We ran BLYP on a film with its surfaces parallel to the (001) planes of CoCu$_{2}$ (about 11 Å thick, with Ni for the outermost Cu) and found that its E$_{vac}$ − E$_{F}$ is 4.44 eV.

When the (1 1 0) surface of alpha′-CoFe (8.0 Å film) is calculated with DFT (r2SCAN), the E$_{vac}$ − E$_{F}$ is 4.86 eV.